{"formula": "Ir(111) surface with a 1/4 ML (2×2) oxygen overlayer in fcc hollow sites", "case": "N atom (in C10H28N5Ta; bonded to 2 C and Ta; N-C 1.32 to 1.47 Å, N-Ta 2.23 Å) of reacted Ta(NMe2)5 (split into C10H28N5Ta (on Ir and O) and 2 × H (on Ir)), surface coverage 0.98 nm⁻²", "xc": "r²SCAN ΔSCF on r²SCAN+rVV10 geometries", "remark": "its lab check passed, but had no case like this; other products may be lower", "N 1s XPS peak position on a Fermi-referenced binding-energy scale calibrated with one measured line [eV]": 397.49}
{"formula": "α-cristobalite SiO2(101) with 4.9 single silanols per nm²", "case": "N atom (in C6H19BHfN3O2; bonded to 2 C and Hf; one of 3 alike) of the adsorbed product of the step B-O-H* + Hf(NMe2)4 → B-O-Hf(NMe2)3* + HNMe2 (earlier: BCl3 binds at O-H and loses Cl as HCl, then H2O replaces the grafted group's Cl with OH, releasing HCl (twice)), coverage 0.61 per nm²", "xc": "HSE06 ΔSCF on r²SCAN+rVV10 geometries", "remark": "its lab check passed, but had no case like this; the product may have lower forms", "N 1s binding energy (referenced to the vacuum level of the adsorbate-free surface, calibrated to one measured line) [eV]": 402.98}
{"formula": "clean (0001) surface of ruthenium", "case": "N atom (bonded to H, C and N, and to Ru of the surface) of intact adsorbed benzotriazole, surface coverage 0.99 nm⁻²", "xc": "r²SCAN ΔSCF on r²SCAN+rVV10 geometries", "remark": "its lab check passed, but had no case like this", "N 1s XPS peak position on a Fermi-referenced binding-energy scale calibrated with one measured line [eV]": 400.38}
{"formula": "amorphous Si3N4 with areal densities of 4.3 × 10¹⁴ NH2/cm² and 4.3 × 10¹⁴ NH/cm²", "case": "N atom (bonded to 2 C and Sn, and to Si of the surface) of intact adsorbed Sn(NMe2)4, surface coverage 0.86 nm⁻²", "xc": "r²SCAN ΔSCF on r²SCAN+rVV10 geometries", "remark": "its lab check passed, but had no case like this; one small patch, and a learned potential made the glass; the surface is metastable, as it has a lower form; partly dissociated, with a bond stretched by over 18%; a bond of the surface opens", "N 1s binding energy (referenced to the vacuum level of the adsorbate-free surface, calibrated to one measured line) [eV]": 403.61, "binding energy offset of the nitrogen 1s photoemission peak from the substrate's own peak [eV]": 2.59, "ΔBE_initial(N 1s) vs. substrate peak [eV]": 2.67, "ΔBE_final(N 1s) vs. substrate peak [eV]": -0.08}
{"formula": "non-crystalline InGaZnO4 carrying 6.9 OH per nm² of surface", "case": "N atom (bonded to 2 C and Ti, and to Ga of the surface) of intact adsorbed Ti(NMe2)4, surface coverage 0.86 nm⁻²", "xc": "HSE06 ΔSCF on r²SCAN+rVV10 geometries", "remark": "its lab check passed, but had no case like this; one small patch, and a learned potential made the glass; the surface is metastable, as it has a lower form", "N 1s binding energy (referenced to the vacuum level of the adsorbate-free surface, calibrated to one measured line) [eV]": 403.37}
{"formula": "bare W(110)", "case": "N atom (bonded to 2 H and N, and to W of the surface; one of 2 alike) of intact adsorbed N2H4, coverage 0.88 per nm²", "xc": "PBEsol ΔSCF on r²SCAN+rVV10 geometries", "remark": "its lab check passed, but had no case like this", "N 1s XPS peak position on a Fermi-referenced binding-energy scale calibrated with one measured line [eV]": 401.23}
{"formula": "0.5 ML O(3-fold hollow)/Mo(110)-(2×1)", "case": "N atom (bonded to 2 H and C, and to Mo of the surface) of intact adsorbed BuNH2, surface coverage 0.89 nm⁻²", "xc": "PBEsol ΔSCF on r²SCAN+rVV10 geometries", "remark": "its lab check passed, but had no case like this", "N 1s XPS peak position on a Fermi-referenced binding-energy scale calibrated with one measured line [eV]": 399.87}
{"formula": "slab of Al0.25Ga0.75N with SiO2-covered polar faces", "case": "mean line of the regular N atoms inside the Al0.25Ga0.75N in a stack", "xc": "PBEsol ΔSCF on HSE06 geometries", "remark": "one small model of the interface", "N 1s core-level binding energy with respect to the valence band maximum of Al0.25Ga0.75N, calibrated against one experimental line [eV]": 395.95}
{"formula": "non-crystalline Al2O3 carrying 7.2 OH per nm² of surface", "case": "N atom (in C12H31N4W; bonded to 2 C and W; accepting an H bond from O) of reacted W(NtBu)2(NMe2)2 (turned into C12H31N4W (with H from the slab, on O)), surface coverage 0.45 nm⁻²", "xc": "PBEsol ΔSCF on r²SCAN+rVV10 geometries", "remark": "its lab check passed, but had no case like this; one small patch, and a learned potential made the glass; the surface is metastable, as it has a lower form; other products may be lower", "N 1s binding energy (referenced to the vacuum level of the adsorbate-free surface, calibrated to one measured line) [eV]": 403.62}
{"formula": "pristine (010) facet of Pnma NiSi (smallest lattice constant b)", "case": "N atom (bonded to 2 Si and 2 Ni of the surface) of reacted NO (split into N (on Ni and Si) and O (on Si)), surface coverage 0.89 nm⁻²", "xc": "PBEsol ΔSCF on r²SCAN+rVV10 geometries", "remark": "its lab check passed, but had no case like this; the thin slab distorts; the surface is metastable, as it has a lower form; other products may be lower", "N 1s XPS peak position on a Fermi-referenced binding-energy scale calibrated with one measured line [eV]": 396.85}
{"formula": "AlN(0001) with 0.75 ML NH2 and 0.25 ML NH3 together capping every top Al atom", "case": "surface N atom (bonded to 3 H and Al; donating 2 H bonds to F, donating 2 H bonds to N; level with the adsorbate-free surface's top heavy atom) beside reacted hexafluorobutadiene (split into C4HF5 (with H from the slab, on N) and F (with no bond to the surface)), surface coverage 1.00 nm⁻²", "xc": "PBEsol ΔSCF on r²SCAN+rVV10 geometries", "remark": "its lab check passed, but had no case like this; the slab has an unscreened polarization field; the slab's own field lowers the top's lines by roughly 0.55 eV against the substrate's; other products may be lower", "N 1s binding energy (referenced to the vacuum level of the adsorbate-free surface, calibrated to one measured line) [eV]": 402.43, "binding energy offset of the nitrogen 1s photoemission peak from the substrate's own peak [eV]": 1.58}
{"formula": "hydroxylated monoclinic HfO2(-111) surface (2.3 terminal OH/nm², 2.3 bridging OH/nm²)", "case": "N atom (bonded to H and 2 Si, and to Hf of the surface; donating an H bond to O) of intact adsorbed SiMe3(NHSiMe3), surface coverage 0.76 nm⁻²", "xc": "HSE06 ΔSCF on r²SCAN+rVV10 geometries", "remark": "its lab check passed, but had no case like this", "N 1s binding energy (referenced to the vacuum level of the adsorbate-free surface, calibrated to one measured line) [eV]": 403.26}
{"formula": "TiN(100) (clean surface)", "case": "surface N atom (bonded to 5 Ti, and to B of the adsorbate; 0.1 Å above the adsorbate-free surface's top heavy atom) beside intact adsorbed BF3, surface coverage 0.86 nm⁻²", "xc": "r²SCAN ΔSCF on r²SCAN+rVV10 geometries", "remark": "its lab check passed, but had no case like this", "N 1s XPS peak position on a Fermi-referenced binding-energy scale calibrated with one measured line [eV]": 397.28, "binding energy offset of the nitrogen 1s photoemission peak from the substrate's own peak [eV]": 0.06, "ΔBE_initial(N 1s) vs. substrate peak [eV]": -0.34, "ΔBE_final(N 1s) vs. substrate peak [eV]": 0.40}
{"formula": "4H-SiC(0001), with one OH on each top Si atom", "case": "N atom (in C6H18HfN3; bonded to 2 C and Hf; accepting an H bond from O; one of 3 alike) of the adsorbed product of the step O-H* + Hf(NMe2)4 → O-Hf(NMe2)3* + HNMe2, coverage 1.02 per nm²", "xc": "PBEsol ΔSCF on r²SCAN+rVV10 geometries", "remark": "its lab check passed, but had no case like this; an idealized termination; the product may have lower forms", "N 1s binding energy (referenced to the vacuum level of the adsorbate-free surface, calibrated to one measured line) [eV]": 402.47}
{"formula": "amorphous InGaZn4O7 with an amorphous Al2O3 overlayer", "case": "added N atom (bonded to 1 H at 1.02 Å and 3 Zn at 1.94 to 2.03 Å; 2.0 Å into the amorphous InGaZn4O7 from the interface) at N on O's site with added H (charge 0; 1.7 Å into the amorphous InGaZn4O7 from the interface) in a stack", "xc": "PBEsol ΔSCF on HSE06 geometries", "remark": "atoms' shifts narrowly missed their lab check; one small model of the interface; a lower structure may be missing", "XPS binding energy of N 1s from the valence-band edge of amorphous InGaZn4O7, with single-line calibration to experiment [eV]": 396.09}
{"formula": "Si(100)-2×1 surface saturated with H–Si–Si–OH dimers, all oriented the same way within a row", "case": "N atom (in C11H24N3Zr; bonded to 2 C and Zr; accepting an H bond from O; one of 2 alike) of reacted ZrCp(NMe2)3 (turned into C11H24N3Zr (with H from the slab, on O)), surface coverage 0.85 nm⁻²", "xc": "r²SCAN ΔSCF on r²SCAN+rVV10 geometries", "remark": "its lab check passed, but had no case like this; other products may be lower", "N 1s binding energy (referenced to the vacuum level of the adsorbate-free surface, calibrated to one measured line) [eV]": 402.10}
{"formula": "TiN(001)/a-ZrO2/TiN(001) (+5.2 O/nm²)", "case": "N atom (bonded to 5 Ti at 2.12 to 2.15 Å and 1 Zr at 2.64 Å; in the electrode's outer plane) in a stack", "xc": "LAK ΔSCF on r²SCAN geometries", "remark": "atoms' shifts narrowly missed their lab check; one small model of the interface", "Fermi-level-referenced N 1s binding energy (calibrated with one measured line) [eV]": 396.57, "N 1s BE shift vs. the electrode-interior average [eV]": -0.65}
{"formula": "NiAl(110) (clean surface)", "case": "N atom (bonded to O, and to 2 Ni and Al of the surface) of intact adsorbed NO, surface coverage 1.08 nm⁻²", "xc": "RPBE ΔSCF on r²SCAN+rVV10 geometries", "remark": "its lab check passed, but had no case like this", "N 1s XPS peak position on a Fermi-referenced binding-energy scale calibrated with one measured line [eV]": 398.53}
{"formula": "amorphous HfO2 between TaN(001) electrodes", "case": "mean line of the regular N atoms inside the electrode in a stack", "xc": "LAK ΔSCF on r²SCAN geometries", "remark": "one small model of the interface", "Fermi-level-referenced N 1s binding energy (calibrated with one measured line) [eV]": 397.83}
{"formula": "TiN(001)/a-HfO2/TiN(001) (+5.2 O/nm²)", "case": "mean line of the regular N atoms inside the electrode in a stack", "xc": "r²SCAN ΔSCF", "remark": "one small model of the interface; the stack has a lower, rebuilt form", "Fermi-level-referenced N 1s binding energy (calibrated with one measured line) [eV]": 397.29}
{"formula": "nitrided SiO2/Si(001)", "case": "N atom (bonded to 3 Si at 1.75 to 1.78 Å; 3.4 Å from the defect's centre; 2.1 Å into the amorphous SiO2 from the interface) at a Si dangling bond (backed by three Si, a centre of the Pb family) (charge 0; spin moment 1 μB; 1.0 Å into the Si from the interface) in a stack", "xc": "r²SCAN ΔSCF on HSE06 geometries", "remark": "atoms' shifts narrowly missed their lab check; one small model of the interface; the mean of any spin-split line", "EB(N 1s) relative to the Si VBM, calibrated with one experimental line [eV]": 397.99}
{"formula": "GaN(0001) with 0.75 ML NH2 and 0.25 ML NH3 together capping every top Ga atom", "case": "surface N atom (bonded to 3 H and Ga; donating 3 H bonds to N; level with the surface's top heavy atom; one of 3 alike)", "xc": "PBEsol ΔSCF on r²SCAN+rVV10 geometries", "remark": "its lab check passed, but had no case like this; the slab has an unscreened polarization field", "N 1s binding energy (referenced to the vacuum level, calibrated to one measured line) [eV]": 403.66}
{"formula": "bare TiSi2 (001) substrate (C54 phase)", "case": "N atom (bonded to 2 H and N) of intact adsorbed N2H4, surface coverage 0.64 nm⁻²", "xc": "r²SCAN ΔSCF on r²SCAN+rVV10 geometries", "remark": "its lab check passed, but had no case like this; the thin slab distorts; the surface is metastable, as it has a lower form", "N 1s XPS peak position on a Fermi-referenced binding-energy scale calibrated with one measured line [eV]": 400.19}
{"formula": "clean Si-Co-Si trilayer-terminated CoSi2(111)", "case": "N atom (in C8H24N4Ta; bonded to 2 C and Ta; one of 3 alike) of reacted Ta(NMe2)5 (split into C8H24N4Ta (on Co and Si) and C2H6N (on Si)), surface coverage 0.91 nm⁻²", "xc": "r²SCAN ΔSCF on r²SCAN+rVV10 geometries", "remark": "its lab check passed, but had no case like this; other products may be lower", "N 1s XPS peak position on a Fermi-referenced binding-energy scale calibrated with one measured line [eV]": 398.00}
{"formula": "clean (111) surface of copper", "case": "N atom (bonded to 2 C and Si, and to Cu of the surface) of intact adsorbed SiMe3(NMe2), surface coverage 1.14 nm⁻²", "xc": "PBEsol ΔSCF on r²SCAN+rVV10 geometries", "remark": "its lab check passed, but had no case like this; the hole is probably overscreened in this small cell", "N 1s XPS peak position on a Fermi-referenced binding-energy scale calibrated with one measured line [eV]": 399.06}